PBEsol on r2SCAN geometries run on monolayer of MoS2, then modified (added Cl: 8.6 per nm²), recoil ejection of MoCl5 from the surface, kick along the outward normal to the group MoCl5 as a whole, which has 1 Mo-S bond to the surface and whose Mo lies 1.66 Å below the highest atom, 1.40 nm² cell at 0 K (remark: not checked against measurements) finished: energy cost of removing a neutral MoCl₅ group with both fragment and surface held rigid = 1.87 eV
r2SCAN+rVV10//rev-vdW-DF2 run on SiF₂N(CH₃)₂* → N(CH₃)₂* + SiF₂* on Co/Si-terminated CoSi₂(110) (remark: the same calculation in rev-vdW-DF2 missed its lab check; the saddle has no imaginary mode on a rigid slab) finished: intrinsic activation energy of the surface step, from the adsorbed reactant = 0.80 eV
r2SCAN on HSE06 geometries run on ferroelectric orthorhombic HfO₂, Hᵢ-Ta(Hf) associate, charge -1, spin 1/2, about C1 symmetry, nucleus: O with 2 Hf at 2.05 to 2.11 Å, 1 Ta at 2.06 Å and 1 H at 2.28 Å, 2.06 Å from the atom with the most spin (remark: the electron may be partly the host's own; in a test radical the isotropic part was over 25% off the all-electron value) finished: isotropic hyperfine parameter a for ¹⁷O = -7.17 MHz, A_dip(¹⁷O) (A∥ = A_iso + 2A_dip) = -6.03 MHz
a mean-field microkinetic model on rev-vdW-DF2 (worse than guessing on published processes) run on thermal ALD of NiSi from Ni(1-dimethylamino-2-propoxide)2 followed by SiH₃Cl on the Ni/Si-terminated NiSi(010) surface (cell axes ordered b < a < c), doses: 10 Pa for 2 s then 100 Pa for 10 s, with 5 s purges, dmap: 1-dimethylamino-2-propoxide (remark: this model missed its lab check; growth from the precursor alone may be false; the precursor already loosens a ligand as it lands; the model has no sink for the precursor's carbon, so any that stays limits growth; some by-products' volatility is assumed; saturation is unsure, as dense layers rebuild the surface; by-products leave only because the model's crowding weakens their binding; unlimited, CVD-like growth from an endless supply of gas, off the film's composition, with solid C favoured; the amount may depend on the film's assumed reach) finished: net Ni loading per cycle at T = 200 °C = 39 atoms/nm², net Si loading per cycle at T = 200 °C = 79 atoms/nm², net Ni loading per cycle at T = 300 °C = 63 atoms/nm², net Si loading per cycle at T = 300 °C = 130 atoms/nm²
HISS run on zinc-blende GaAs, O(As), total magnetic moment 0 μB for q = +1 and 1 μB for q = 0 (remark: one charge is never the lowest (negative U); such values missed their lab check) finished: relaxation energy in charge state +1, from the equilibrium geometry of charge state 0 = 0.52 eV, Huang–Rhys factor for lattice relaxation after the charge-state change 0 → +1, evaluated in charge state +1 = 34, ħΩ (charge +1, +1/0 configuration coordinate) = 15 meV, relaxation energy in charge state 0, from the equilibrium geometry of charge state +1 = 0.35 eV, Huang–Rhys factor for lattice relaxation after the charge-state change +1 → 0, evaluated in charge state 0 = 23, ħΩ (charge 0, +1/0 configuration coordinate) = 15 meV
r²SCAN run on alpha-Al₂O₃, Hf(Al)-F(O) associate, defect charge of -2 finished: Bader charge of one O atom 3.4 Å from the defect center = -1.64 e, Bader charge of one O atom 3.5 Å from the defect center = -1.67 e
HSE run on rhombohedral Bi₂Se₃ (#166), Sb(Se), Wyckoff position 6c, coordinated by 3 Bi at an average distance of 2.85 Å (remark: a further charge may be stable; this method missed its lab check) finished: maximum stable charge state = 5 e, lowest charge state that is stable = -1 e
RPBE run on niobium grain-boundary diffusion along the CSL Σ5 (210)[001] symmetric tilt boundary in face-centred cubic iridium (remark: the same calculation in r2SCAN missed its lab check) finished: segregation energy relative to the most stable site in bulk Ir (negative = favourable) = -0.19 eV
HISS run on interstitial H near the interface of Si4O5N2 on Si(001), 4.3 Å into the amorphous Si4O5N2 from interface 1, bonded to 1 N at charge +1, bonded to 1 Si at charge -1 (remark: one site in one model; one charge is only metastable; its depth differs with its charge; the same calculation in HSE06 missed its lab check) finished: thermodynamic charge-state transition energy (+1/0) from the top of the silicon valence band = 1.87 eV
RPBE//r2SCAN+rVV10 run on wurtzite ZnO(101̄0), hydroxylated with 3.0 nm⁻² terminal OH, 3.0 nm⁻² bridging OH and 3.0 nm⁻² H₂O, reaction O-H* + SiH3(NiPr2) → O-SiH3* + HNiPr2 (first ligand exchange), 1.34 nm² supercell (remark: r2SCAN+rVV10 missed its lab check on barriers; a higher saddle may lie on the way; a lower path may exist; the saddle covers only a later part of the step; the saddle covers only part of the step; the saddle may be that of another motion) finished: reverse activation barrier, largest minimum-to-saddle rise = 0.45 eV
LAK on r2SCAN geometries run on amorphous oxide with a metal composition of In:Ga:Zn = 1:3:6, O atom (bonded to 4 Zn; 2.90 Å from the defect) at an O vacancy holding one H (charge +1; as H on metal; the missing O was bonded to 1 Ga and 2 Zn; nearest metals Zn at 1.8 Å, Ga at 1.8 Å, Ga at 2.8 Å, Zn at 2.9 Å and Zn at 3.4 Å) (remark: such values missed their lab check; a learned potential made the glass; the sign means little, as η is near 1) finished: C_Q(¹⁷O) = -2.72 MHz
GGA-PBEsol run on α-cristobalite SiO₂(101) slab bearing 4.9 single silanols (≡Si-OH) per square nanometer of surface, band of the rock of CH3 bonded to C (mixed with the skeletal bend at CH bonded to two C and O; the 5th highest in wavenumber of 5 such; 2 modes per cell) at the reacting site after the step O-H* + Hf(OiPr)4 → O-Hf(OiPr)3* + iPrOH, 1.6 nm² surface cell (remark: such values missed their lab check in r2SCAN+rVV10; another conformer than in r2SCAN+rVV10; the product may have lower forms; less sure, as it couples to atoms that were held) finished: mean harmonic wavenumber weighted by IR intensity = 396 cm-1
r2SCAN+rVV10 run on AlN(101̄0) with all Al on-top sites singly occupied by OH and all N on-top sites by H, band of the antisymmetric Al-N stretch of NH bonded to three Al (one mode per cell) at the reacting site before the step O-H* + HfCl4 → O-HfCl3* + HCl, 0.9 nm² surface cell (remark: less sure, as it couples to atoms that were held) finished: band position (harmonic approximation) = 664 cm-1
binary-encounter-Bethe (BEB) theory on G0W0 levels//ωB97X-D3(BJ) run on gaseous MnCp(CO)(N2), name: carbonyl(cyclopentadienyl)(dinitrogen)manganese (remark: not checked against measurements; a ground state's spin is unsure) finished: total electron-impact ionization cross section at 50 eV = 20.6 Å², total electron-impact ionization cross section at 70 eV = 22.3 Å², total electron-impact ionization cross section at 100 eV = 22.3 Å², total electron-impact ionization cross section at 200 eV = 18.5 Å², total electron-impact ionization cross section at 500 eV = 11.4 Å², total electron-impact ionization cross section at 1000 eV = 7.04 Å²
r2SCAN+rVV10 run on shorted capacitor of tetragonal (P4mm) PbTiO3 (001) between Ru(0001) electrodes, 11 cation planes thick, ending in TiO2, hcp Ru strained to fit the film, abrupt single-domain model (remark: not checked against measurements) finished: mid-film ε⊥ (vs. bulk clamped to the film's in-plane lattice) = -0.5 %, bulk value of the average out-of-plane cation–anion polar shift = 0.41 Å
B3LYP-D4/C-PCM run on the aqueous cleavage of the W-O bond of WO2(OH)-OWO2OH (a cluster model of WO3) by HF2⁻, 1 further explicit water, etchant at 1 mol/L, a path on which the metal first binds the new group (remark: this method missed its lab check; the metal has fewer neighbors than in many solids, so may react far more easily than its film; the metal may hold too few waters; with so few waters the barrier may be far off; ωB97M-V's barriers on metals are below measured ones; forms with a further bridge, which can be much lower, were left out) finished: G(top) − G(bottom) at 25 °C for the two points that set the ωB97M-V barrier = 25.9 kJ mol⁻¹
rev-vdW-DF2 run on oxygen atom adsorbed on the Si/Ti termination of Ti₅Si₃(0001), weakest-bound of 5 O_ads per cell (10.4 nm⁻²), lowest-energy site, the rest coadsorbed (remark: metastable, as a structure with one of the layer's atoms under the surface lies lower) finished: height h of O above the top atoms of the bare surface = 0.60 Å, closest oxygen–silicon contact distance = 1.69 Å, closest oxygen–titanium contact distance = 1.99 Å, shortest distance from this oxygen atom to another oxygen atom of the layer = 2.35 Å, AIM atomic charge q_O = -1.36 e
PBEsol on r2SCAN+rVV10 geometries run on a shorted capacitor of polar (Pca21) Hf0.5Zr0.5O2 (001) between Ti-ended TiN(111) electrodes, 8 cation planes thick, ordered alloy, rock-salt TiN strained to fit the film, abrupt single-domain model, polarization counted from cubic fluorite, with Nb in place of all the outermost cations and 1/2 O added for each outermost cation at its top interface (remark: not checked against measurements) finished: ΔΦBn (mean of top and bottom interfaces, up minus down polarization) = 0.13 eV, energy difference between polarization states (up minus down) = -0.33 J/m^2
PBEsol on HSE06 geometries run on cubic Y2O3 (Ia-3), Sb on Y's site, charge +1, spin 1/2, on the Y site with 6 O at a mean 2.28 Å, about C3 symmetry, nucleus: Sb with 6 O at 2.12 to 2.22 Å, part of the defect and with the most spin (remark: this charge is never the stable one) finished: ¹²¹Sb quadrupolar coupling constant CQ = -47.9 MHz, net spin within the atom's Voronoi cell = 0.246 electrons
PBEsol on HSE06 geometries run on zinc-blende GaP (#216), Cr(Ga), charge -2, spin 5/2, about Td symmetry, nucleus: Ga with 4 P at 2.36 to 2.37 Å, 5.44 Å from the atom with the most spin, mean of 6 alike finished: net spin within the atom's Voronoi cell = 0.002 electrons
HSE06-D3(BJ) on r2SCAN+rVV10 geometries run on ZrSSe (Se-Zr-S from the top) on ZrS₂ in the AbC BcA stacking, atomic planes listed from the bottom, A/B/C for anions, layers strained to share one in-plane unit cell (remark: not checked against measurements; sensitive to the layer spacing, which this method didn't relax) finished: stacking energy relative to AbC AbC = 32.28 meV per unit cell
ωB97M-V/SMD//B3LYP-D4 run on cleavage of the In–N bond by aqueous F⁻ in the InF₂(H₂O)-NHIn(OH)₂(H₂O) cluster model of InN, 3 extra explicit H2O, [etchant] = 1 M, incoming ligand coordinates to the metal first (remark: this method missed its lab check; includes the metal's uptake of water; the metal may hold too few waters; forms with a further bridge, which can be much lower, were left out) finished: electronic energy of the pre-reaction complex with respect to the separated reactants = -137.2 kJ mol⁻¹, electronic energy of TS1 (In–F bond formation) relative to the isolated reactants = -107.2 kJ mol⁻¹, electronic energy, with respect to the isolated reactants, of the intermediate with the bond unbroken and a new group other than H2O bound to the metal centre = -138.1 kJ mol⁻¹, relative electronic energy of TS2 (In-N scission, separated reactants as zero) = -62.0 kJ mol⁻¹, electronic energy of the product complex relative to the isolated reactants = -137.4 kJ mol⁻¹
r2SCAN+rVV10 run on adsorbate-free β-Ga₂O₃(010), surface O atom (bonded to 2 Ga, and to Hf of the adsorbate; 0.5 Å above the adsorbate-free surface's top heavy atom) beside intact adsorbed HfCl4, at a coverage of 0.73/nm² (remark: the surface is metastable, as it has a lower form; at best metastable, as a reacted form is lower; a bond of the surface opens) finished: shortest O–Ga bond = 1.89 Å, length of the longest oxygen–gallium bond = 1.93 Å, distance from surface O to the bonded Hf atom of the adsorbate = 2.10 Å
GGA-PBEsol run on 5-atom Cu cluster on the bare m-WO₃(001) surface, prior to any reaction with the substrate (remark: the same calculation in r2SCAN+rVV10 missed its lab check; the flat form isn't level) finished: energy change on going from the flat-lying to the heaped or upright form = -0.25 eV
harmonic transition-state theory on RPBE//rev-vdW-DF2 run on dissociation of adsorbed CH₂CHCH₂ into adsorbed CH₂CHCH and adsorbed H on Ni-terminated δ-Ni₂Si(100), axes ordered b < a < c, at a SiCl precoverage of 5.7 nm⁻², supercell area of 1.05 nm² (remark: the layer rearranges into a higher form than its reference, and a lower one may exist) finished: log10 of the forward rate constant in s⁻¹ at 200 °C = -0.8, log10 of the forward rate constant in s⁻¹ at 300 °C = 1.7, log10 of the forward rate constant in s⁻¹ at 400 °C = 3.4, log₁₀(k_−1/s⁻¹), reverse step, per site with θ = 1 for each reacting adsorbate, T = 300 °C = 6.5
r2SCAN on HSE06 geometries run on periclase (MgO), Pt(Mg), charge +1, spin 1/2, about D4h symmetry, nucleus: O with 1 Pt at 2.06 Å and 5 Mg at 2.13 to 2.18 Å, 2.06 Å from the atom with the most spin, mean of 4 alike finished: ¹⁷O CQ = -6.26 MHz, net spin within the atom's Voronoi cell = 0.011 electrons
harmonic transition-state theory on r2SCAN+rVV10//rev-vdW-DF2 run on HfSi(210) surface step from SiH₄* + F* to SiH₃* + HF* (reaction on the Si-terminated slab, bulk cell b < c < a) (remark: the same calculation in rev-vdW-DF2 missed its lab check on barriers) finished: log10 of the forward rate constant in s⁻¹ at 200 °C, per site at unit coverages = -4.6, log10 of the forward rate constant in s⁻¹ at 300 °C, per site at unit coverages = -1.5, log10 of the forward rate constant in s⁻¹ at 400 °C, per site at unit coverages = 0.8, log₁₀(k_−1/s⁻¹), reverse step, per site with θ = 1 for each reacting adsorbate, T = 300 °C = 9.9
r²SCAN run on amorphous indium-gallium oxide (1:5 In:Ga), Ga atom (bonded to 4 O; 3.00 Å from the defect) at interstitial H (charge -1; as H on metal; nearest metals Ga at 1.5 Å, Ga at 3.0 Å, Ga at 3.0 Å, Ga at 3.2 Å and Ga at 3.3 Å) (remark: such values missed their lab check; a learned potential made the glass; usually not the lowest form at this charge; the sign means little, as η is near 1) finished: nuclear quadrupole coupling constant C_Q of ⁷¹Ga = 14.6 MHz, quadrupolar asymmetry = 0.91
HSE06 on r2SCAN+rVV10 geometries run on t-Hf₀.₅Zr₀.₅O₂ (112) slab in vacuum (P42/nmc, 7 cation layers), orientation given in the axes of a 3.6 × 3.6 × 5.2 Å cell, Hf planes alternating with Zr planes, both faces clean (remark: not checked against measurements; it may have no barrier to the lower form; only metastable; the k-mesh can miss a band edge) finished: bulk-referenced EA on the higher-vacuum-level side of the slab = 2.00 eV, electron affinity from the bulk CBM at the surface with the lower vacuum level = 1.86 eV
TASK run on B substituting for Si, plus added H, near the SiO₂/Si(001) interface in structural model 2, 2.8 angstroms inside the silicon from interface 1 (remark: one site in one model; the same calculation in HSE06 missed its lab check) finished: thermodynamic charge-state transition energy (0/-1) from the top of the silicon valence band = 0.85 eV
DD-RSH-CAM run on tetragonal BaTiO3 (P4mm), interstitial Ar (remark: the perfect host is probably unstable at 0 K; this charge state isn't settled) finished: shortest Ar–O separation, defect charge +3 = 2.37 Å, shortest Ar–O separation, defect charge +2 = 2.32 Å, shortest Ar–O separation, defect charge 0 = 2.44 Å
LAK on r2SCAN geometries run on amorphous gallium-zinc oxide (2:1 Ga:Zn), Ga atom (bonded to 4 O; 3.62 Å from the defect) at an O vacancy holding one H (charge +1; as H on metal; the missing O was bonded to 3 Ga; nearest metals Ga at 1.7 Å, Ga at 2.1 Å, Ga at 3.0 Å, Ga at 3.0 Å and Zn at 3.1 Å) (remark: such values missed their lab check; a learned potential made the glass) finished: nuclear quadrupole coupling constant C_Q of ⁷¹Ga = -10.1 MHz